First-principles data

DFT-LDA predicts that USbTe [P4/nmm] has a formation energy of -0.41 eV per atom.